Formula & Space group & Case & Theory & Result \\
\hline
MnZrSe3 & P2_1/m & - & r²SCAN+rVV10 & ⟨q_Bader⟩(Mn) 1.16 e; ⟨q_Bader⟩(Zr) 2.01 e; ⟨q_Bader⟩(Se) -1.06 e \\
GdCr3(BO3)4 (gadolinium chromium borate) & R32 & Gd-155 Mossbauer data & DFT (r2SCAN) & Gd isomer shift relative to the SmPd3 source 0.56 mm/s; Mössbauer quadrupole coupling of gadolinium -3.78 mm/s; EFG tensor eigenvalue Vzz for Gd -8.59 ×10²¹ V/m²; gadolinium electric field gradient (EFG) asymmetry parameter 0.00 \\
Eu2HoTaO6 & P2_1/c & - & DFT (r2SCAN) & electron effective mass along b 0.87 m₀; conduction-band effective mass at 10° from [10−1] 1.2 m₀; conduction-band effective mass at 26° from [101] 1.4 m₀ \\
Cr3Pd12Ga & P4/mmm & - & DFT (r2SCAN) & Bader volume averaged over Cr sites 10.7 Å³; Bader volume averaged over Pd sites 16.0 Å³; Bader volume averaged over Ga sites 11.9 Å³ \\